First-principles data

## chalcopyrite CdSiSb2
r2SCAN+rVV10 results
one-dimensional r.m.s. amplitude of vibration of cadmium atoms at 298 K: 0.141 angstrom
one-dimensional r.m.s. amplitude of vibration of silicon atoms at 298 K: 0.107 angstrom
one-dimensional r.m.s. amplitude of vibration of antimony atoms at 298 K: 0.113 angstrom

## KPt2Se3 (R-3m)
r2SCAN+rVV10 results
one-dimensional r.m.s. amplitude of vibration of potassium atoms at 298 K: 0.163 angstrom
one-dimensional r.m.s. amplitude of vibration of platinum atoms at 298 K: 0.105 angstrom
one-dimensional r.m.s. amplitude of vibration of selenium atoms at 298 K: 0.114 angstrom

## LiBa2B5O10 (P21/m)
r²SCAN results
one-dimensional r.m.s. amplitude of vibration of lithium atoms at 298 K: 0.101 angstrom
one-dimensional r.m.s. amplitude of vibration of barium atoms at 298 K: 0.093 angstrom
one-dimensional r.m.s. amplitude of vibration of boron atoms at 298 K: 0.082 angstrom
one-dimensional r.m.s. amplitude of vibration of oxygen atoms at 298 K: 0.099 angstrom

## CH5B9Br5Cs (P4/nmm)
r2SCAN+rVV10 results
one-dimensional r.m.s. amplitude of vibration of cesium atoms at 298 K: 0.213 angstrom
one-dimensional r.m.s. amplitude of vibration of boron atoms at 298 K: 0.154 angstrom
one-dimensional r.m.s. amplitude of vibration of carbon atoms at 298 K: 0.170 angstrom
one-dimensional r.m.s. amplitude of vibration of hydrogen atoms at 298 K: 0.223 angstrom
one-dimensional r.m.s. amplitude of vibration of bromine atoms at 298 K: 0.187 angstrom

## orthorhombic Sr2ScGaO5
r²SCAN results
one-dimensional r.m.s. amplitude of vibration of strontium atoms at 298 K: 0.085 angstrom
one-dimensional r.m.s. amplitude of vibration of scandium atoms at 298 K: 0.070 angstrom
one-dimensional r.m.s. amplitude of vibration of gallium atoms at 298 K: 0.069 angstrom
one-dimensional r.m.s. amplitude of vibration of oxygen atoms at 298 K: 0.091 angstrom

## Sr3YFeO6 (R-3c)
r2SCAN+U results
one-dimensional r.m.s. amplitude of vibration of strontium atoms at 298 K: 0.076 angstrom
one-dimensional r.m.s. amplitude of vibration of yttrium atoms at 298 K: 0.066 angstrom
one-dimensional r.m.s. amplitude of vibration of iron atoms at 298 K: 0.069 angstrom
one-dimensional r.m.s. amplitude of vibration of oxygen atoms at 298 K: 0.084 angstrom

## usovite (Ba2CaMgAl2F14)
r²SCAN results
one-dimensional r.m.s. amplitude of vibration of barium atoms at 298 K: 0.095 angstrom
one-dimensional r.m.s. amplitude of vibration of calcium atoms at 298 K: 0.087 angstrom
one-dimensional r.m.s. amplitude of vibration of magnesium atoms at 298 K: 0.082 angstrom
one-dimensional r.m.s. amplitude of vibration of aluminum atoms at 298 K: 0.079 angstrom
one-dimensional r.m.s. amplitude of vibration of fluorine atoms at 298 K: 0.106 angstrom

## Ca(NH3)2(BH4)2 (calcium borohydride diammoniate) (Pbcn)
r2SCAN+rVV10 results
one-dimensional r.m.s. amplitude of vibration of calcium atoms at 298 K: 0.130 angstrom
one-dimensional r.m.s. amplitude of vibration of boron atoms at 298 K: 0.148 angstrom
one-dimensional r.m.s. amplitude of vibration of nitrogen atoms at 298 K: 0.164 angstrom
one-dimensional r.m.s. amplitude of vibration of hydrogen atoms at 298 K: 0.257 angstrom

## La3MgAlSe7 (P63)
r2SCAN+rVV10 results
one-dimensional r.m.s. amplitude of vibration of lanthanum atoms at 298 K: 0.099 angstrom
one-dimensional r.m.s. amplitude of vibration of magnesium atoms at 298 K: 0.101 angstrom
one-dimensional r.m.s. amplitude of vibration of aluminum atoms at 298 K: 0.098 angstrom
one-dimensional r.m.s. amplitude of vibration of selenium atoms at 298 K: 0.097 angstrom

## Zr5ZnSb3 (P63/mcm)
r²SCAN results
one-dimensional r.m.s. amplitude of vibration of zirconium atoms at 298 K: 0.069 angstrom
one-dimensional r.m.s. amplitude of vibration of zinc atoms at 298 K: 0.078 angstrom
one-dimensional r.m.s. amplitude of vibration of antimony atoms at 298 K: 0.070 angstrom

## GdCuOSe (P4/nmm)
r²SCAN results
one-dimensional r.m.s. amplitude of vibration of gadolinium atoms at 298 K: 0.079 angstrom
one-dimensional r.m.s. amplitude of vibration of copper atoms at 298 K: 0.146 angstrom
one-dimensional r.m.s. amplitude of vibration of oxygen atoms at 298 K: 0.082 angstrom
one-dimensional r.m.s. amplitude of vibration of selenium atoms at 298 K: 0.100 angstrom

## ferruccite (NaBF4) (Cmcm)
r²SCAN results
one-dimensional r.m.s. amplitude of vibration of sodium atoms at 298 K: 0.140 angstrom
one-dimensional r.m.s. amplitude of vibration of boron atoms at 298 K: 0.122 angstrom
one-dimensional r.m.s. amplitude of vibration of fluorine atoms at 298 K: 0.161 angstrom

## scheelite-type potassium pertechnetate (I41/a)
r²SCAN results
one-dimensional r.m.s. amplitude of vibration of potassium atoms at 298 K: 0.145 angstrom
one-dimensional r.m.s. amplitude of vibration of technetium atoms at 298 K: 0.124 angstrom
one-dimensional r.m.s. amplitude of vibration of oxygen atoms at 298 K: 0.159 angstrom

## Sr2GeO4 (P21/c)
r²SCAN results
one-dimensional r.m.s. amplitude of vibration of strontium atoms at 298 K: 0.088 angstrom
one-dimensional r.m.s. amplitude of vibration of germanium atoms at 298 K: 0.070 angstrom
one-dimensional r.m.s. amplitude of vibration of oxygen atoms at 298 K: 0.103 angstrom

## CuGaTeSe (Cc)
r2SCAN+rVV10 results
one-dimensional r.m.s. amplitude of vibration of copper atoms at 298 K: 0.124 angstrom
one-dimensional r.m.s. amplitude of vibration of gallium atoms at 298 K: 0.103 angstrom
one-dimensional r.m.s. amplitude of vibration of tellurium atoms at 298 K: 0.098 angstrom
one-dimensional r.m.s. amplitude of vibration of selenium atoms at 298 K: 0.098 angstrom

## Ca2AlSbO6 (P21/c)
r²SCAN results
one-dimensional r.m.s. amplitude of vibration of calcium atoms at 298 K: 0.077 angstrom
one-dimensional r.m.s. amplitude of vibration of aluminum atoms at 298 K: 0.059 angstrom
one-dimensional r.m.s. amplitude of vibration of antimony atoms at 298 K: 0.049 angstrom
one-dimensional r.m.s. amplitude of vibration of oxygen atoms at 298 K: 0.074 angstrom

## C10H18N2O6Zn2 (P21/c)
r2SCAN+rVV10 results
one-dimensional r.m.s. amplitude of vibration of nitrogen atoms at 298 K: 0.110 angstrom
one-dimensional r.m.s. amplitude of vibration of hydrogen atoms at 298 K: 0.180 angstrom
one-dimensional r.m.s. amplitude of vibration of zinc atoms at 298 K: 0.114 angstrom
one-dimensional r.m.s. amplitude of vibration of carbon atoms at 298 K: 0.123 angstrom
one-dimensional r.m.s. amplitude of vibration of oxygen atoms at 298 K: 0.141 angstrom

## Fe2GeO4 (I41/a)
r2SCAN+U results
one-dimensional r.m.s. amplitude of vibration of iron atoms at 298 K: 0.071 angstrom
one-dimensional r.m.s. amplitude of vibration of germanium atoms at 298 K: 0.061 angstrom
one-dimensional r.m.s. amplitude of vibration of oxygen atoms at 298 K: 0.076 angstrom

## Sr3GaP3 (Cmce)
r2SCAN+rVV10 results
one-dimensional r.m.s. amplitude of vibration of strontium atoms at 298 K: 0.101 angstrom
one-dimensional r.m.s. amplitude of vibration of gallium atoms at 298 K: 0.090 angstrom
one-dimensional r.m.s. amplitude of vibration of phosphorus atoms at 298 K: 0.097 angstrom

## SrCo2Ge2 (I4/mmm)
r²SCAN results
one-dimensional r.m.s. amplitude of vibration of strontium atoms at 298 K: 0.084 angstrom
one-dimensional r.m.s. amplitude of vibration of cobalt atoms at 298 K: 0.082 angstrom
one-dimensional r.m.s. amplitude of vibration of germanium atoms at 298 K: 0.084 angstrom

## CsYCdSe3 (Cmcm)
r2SCAN+rVV10 results
one-dimensional r.m.s. amplitude of vibration of cesium atoms at 298 K: 0.155 angstrom
one-dimensional r.m.s. amplitude of vibration of yttrium atoms at 298 K: 0.105 angstrom
one-dimensional r.m.s. amplitude of vibration of cadmium atoms at 298 K: 0.121 angstrom
one-dimensional r.m.s. amplitude of vibration of selenium atoms at 298 K: 0.109 angstrom

## Mn2VS4 (P-1)
r²SCAN results
one-dimensional r.m.s. amplitude of vibration of manganese atoms at 298 K: 0.097 angstrom
one-dimensional r.m.s. amplitude of vibration of vanadium atoms at 298 K: 0.086 angstrom
one-dimensional r.m.s. amplitude of vibration of sulfur atoms at 298 K: 0.088 angstrom

## tetragonal barium molybdate
r²SCAN results
one-dimensional r.m.s. amplitude of vibration of barium atoms at 298 K: 0.097 angstrom
one-dimensional r.m.s. amplitude of vibration of molybdenum atoms at 298 K: 0.091 angstrom
one-dimensional r.m.s. amplitude of vibration of oxygen atoms at 298 K: 0.123 angstrom

## Cs2NaInCl6 (Fm-3m)
r2SCAN+rVV10 results
one-dimensional r.m.s. amplitude of vibration of cesium atoms at 298 K: 0.157 angstrom
one-dimensional r.m.s. amplitude of vibration of sodium atoms at 298 K: 0.131 angstrom
one-dimensional r.m.s. amplitude of vibration of indium atoms at 298 K: 0.106 angstrom
one-dimensional r.m.s. amplitude of vibration of chlorine atoms at 298 K: 0.161 angstrom